beta-gallium oxide, Ti–Zn defect pair (Ti_Ga–Zn_Ga), charge +1, spin 1/2, on the Ga site with 4 O at a mean 1.84 Å and the Ga site with 6 O at a mean 2.00 Å, about C1 symmetry, nucleus: Zn with 4 O at 1.90 to 1.99 Å, part of the defect, 1.99 Å from the atom with the most spin | DD-PBE0 on HSE06 geometries (remark: the isotropic part lacks core polarization) | isotropic hyperfine coupling constant of ⁶⁷Zn: -10.5 MHz | axial hyperfine parameter b(⁶⁷Zn) (where A∥ = a + 2b): -1.13 MHz